Simulation summary

LDA run on Ti4InO2S (P-6m2) (remark: doubtful: the average over energy may be far from the value at the Fermi level itself, and can even change the other way) finished: D(E) averaged from about 0.2 eV below to about 0.2 eV above EF = 0.665 states/eV per atom
EV93 run on CdMg2PbTeSSe2 (P1) finished: ⟨ε∞⟩ = 5.988, mean long-wavelength refractive index = 2.447
r2SCAN+SOC run on Cd5Se4Te (R3m) finished: atomic volume = 30.0 A^3/atom
PBEsol run on L1₂-ordered AgPt3 (remark: without LO-TO splitting) finished: highest optical phonon frequency at Γ = 205 1/cm
revTPSS run on RhRuSr2Ge2 (P-4m2) finished: heat of formation = -0.61 eV per atom
optB86b-vdW run on PbSrNa2I6 (R3) (remark: doubtful: it includes the strain energy of another functional's geometry) finished: heat of formation = -1.51 eV per atom
HSE12s run on Al3GaN3As (P3m1) finished: atomic volume = 13.0 A^3/atom
PBEsol run on Al2Nb3Ti3C4 (P3m1) finished: elastic constant C33 = 329.2 GPa, elastic constant C44 = 151.1 GPa, Poisson's ratio νH in the Hill approximation = 0.215, polycrystalline longitudinal sound velocity = 8.082 km s⁻¹, transverse sound velocity vt of the polycrystalline aggregate = 4.871 km s⁻¹, Debye temperature from elastic wave velocities = 686.8 K